Compound; Symmetry; System; Method; Result; lab value
tetragonal GaAgS2; -; +3% biaxial strain in the (110) plane; hybrid DFT (HSE06); "a-axis length 5.789 Å; volumetric mass density 4.452 g/cm^3; avg. NN distance rNN 2.374 Å; smallest first-neighbour distance of silver 2.579 Å; maximum first-shell bond length around silver 2.631 Å; lattice strain perpendicular to the (110) planes -2.420 %"; "unstrained GaAgS2 (I-42d): density 4.702 g/cm³ (298 K); unstrained GaAgS2 (chalcopyrite, I-42d): a = 5.753, c = 10.28 Å"
barium tin lead oxide (Ba2SnPbO6); C2/m, No. 12; +1% uniaxial strain along [100]; hybrid DFT (HSE06); "a-axis length 10.37 Å; b lattice parameter 5.912 Å; length of lattice vector c 5.964 Å; volumetric mass density 7.802 g/cm^3; avg. NN distance rNN 2.208 Å; smallest first-neighbour distance of barium 2.734 Å"; -